DFT results

At the r2SCAN meta-GGA level, a F interstitial in 3C-SiC (q = -1) shows a distance from F to Si (the 4 nearest Si) of 1.89 Å, a stretching force constant between F and Si (the 4 nearest Si) of 0.9 eV/Å², a distance from F to C (the 6 nearest C) of 2.28 Å and a stretching force constant between F and C (the 6 nearest C) of 8.1 eV/Å².